Formula	Space group	Functional	Remark	Volume [Å^3/atom]
Ti2NiMnO6	R3	PET-OMat-S (machine-learned potential)	not the ground state	11
SbCrO3	R32	MACE-MPA-0 (machine-learned potential)	-	13